DFT results

Al4Ga4N5P3 (Pm, #6), -2.25% uniaxial strain along [001] by PBE -> average volume per atom 14 Å3/atom
Si3CO8 (C2/m, #12), at 4 GPa by PBE -> maximum first-shell bond length around silicon 1.913 Å, relative change in volume ΔV/V_0 -2.634 %
Ti4Nb4Si5Ge3 (Pm), -0.75% uniaxial strain along [100] by PBEsol -> density of states within about 0.4 eV of the Fermi energy 0.550 states/eV per atom, total energy per atom referenced to zero strain 0.198 meV atom⁻¹, tension-positive uniaxial stress -0.624 GPa
SnPbCu2Te4 (I-4, #82) by PBEsol -> density of states within about 0.2 eV of the Fermi energy 0.459 states/eV per atom